Simulation summary

formula & symmetry & functional & result \\
\hline
orthorhombic ZrPdAl$_2$ & Pnma, no. 62 & r²SCAN & ε$_2$ at 3 eV excluding the intraband (Drude) term 14; ε$_2$ at 5 eV excluding the intraband (Drude) term 10 \\
monoclinic ScTiTe$_4$ & P2/m, no. 10 & r2SCAN+rVV10 & ε$_2$ at 3 eV excluding the intraband (Drude) term 7.9; ε$_2$ at 5 eV excluding the intraband (Drude) term 6.5 \\
cubic KEuPd$_4$ & F$\bar{4}$3m, no. 216 & r²SCAN & ε$_2$ at 3 eV excluding the intraband (Drude) term 9.5; ε$_2$ at 5 eV excluding the intraband (Drude) term 5.3 \\
tetragonal ordered Mg$_{0.5}$Zn$_{2.5}$Zr$_2$ & P4/mmm, no. 123 & r²SCAN & ε$_2$ at 0.5 eV excluding the intraband (Drude) term 50; ε$_2$ at 0.75 eV excluding the intraband (Drude) term 41; ε$_2$ at 1 eV excluding the intraband (Drude) term 34; ε$_2$ at 1.25 eV excluding the intraband (Drude) term 30; ε$_2$ at 1.5 eV excluding the intraband (Drude) term 30; ε$_2$ at 2 eV excluding the intraband (Drude) term 24 \\
trigonal PdPtGe$_2$ & P$\bar{3}$m1, no. 164 & r²SCAN & ε$_2$ at 3 eV excluding the intraband (Drude) term 8.0; ε$_2$ at 5 eV excluding the intraband (Drude) term 7.6 \\